Computed values

According to DFT-r2SCAN, a neutral La vacancy (site 2 of 5) in La14YAl (space group P4/mmm) (32-atom cell) has a mean outward shift of the defect site's first shell of neighbours of -0.035 Å and a largest shift of a host atom of 0.144 Å.
At the DFT-r2SCAN level, a Rh(Cu)⁰ center in ScRhCu₄ (space group F4̄3m) (calculated in a cell of 24 atoms) shows a mean outward shift of the defect site's first shell of neighbours of 0.050 Å and a largest shift of a host atom of 0.060 Å.